Computed values

ordered MgSn0.5Si0.5N2 in Pc / GLLB-SC / effective mass of electrons: 0.31 m₀
ordered MgCl1.5Br0.5 in P-6m2 / revTPSS / effective mass of electrons: 0.38 m₀
SnSSe, sheet / r²SCAN / effective mass of electrons: 0.34 m₀
GeLuScTiO6 in R3 / optB88-vdW / effective mass of electrons: 1.92 m₀